DFT results

Compound & Case & Theory & Result \\
\hline
gas-phase reaction ZnCl(OCH2CF3) → ZnCl + OCH2CF3 & - & PBE0-D3(BJ) & Zn-O bond length to the leaving ligand in the reactant 1.774 Å; total Wiberg-Mayer bond order to the leaving ligand 0.42; relaxed force constant of the dissociating bond 325 N/m; q$_{Bader}$(LG), reactant (LG = leaving group) -0.65 e; vertical bond dissociation energy, electronic energy only 361 kJ/mol \\
gas-phase reaction ZnH(OSiMe3) → ZnH + OSiMe3 & - & PBE0-D3(BJ) & Zn-O bond length to the leaving ligand in the reactant 1.748 Å; total Wiberg-Mayer bond order to the leaving ligand 0.35; relaxed force constant of the dissociating bond 369 N/m; q$_{Bader}$(LG), reactant (LG = leaving group) -0.66 e; vertical bond dissociation energy, electronic energy only 450 kJ/mol \\
gas-phase reaction Zn(OMe)2 → Zn(OMe) + OMe & - & PBE0-D3(BJ) & Zn-O bond length to the leaving ligand in the reactant 1.752 Å; total Wiberg-Mayer bond order to the leaving ligand 0.48; relaxed force constant of the dissociating bond 369 N/m; q$_{Bader}$(LG), reactant (LG = leaving group) -0.61 e; vertical bond dissociation energy, electronic energy only 343 kJ/mol \\
the gas-phase reaction Zn(NMe2)(OiPr) → Zn(NMe2) + OiPr & - & PBE0-D3(BJ) & Zn-O bond length to the leaving ligand in the reactant 1.762 Å; total Wiberg-Mayer bond order to the leaving ligand 0.46; relaxed force constant of the dissociating bond 350 N/m; q$_{Bader}$(LG), reactant (LG = leaving group) -0.62 e; vertical bond dissociation energy, electronic energy only 366 kJ/mol \\
the gas-phase reaction ZnMe(acac) → ZnMe + acac & acac: acetylacetonato & PBE0-D3(BJ) & Zn-O bond length to the leaving ligand in the reactant 1.946 Å; total Wiberg-Mayer bond order to the leaving ligand 0.37; q$_{Bader}$(LG), reactant (LG = leaving group) -0.70 e; vertical bond dissociation energy, electronic energy only 469 kJ/mol \\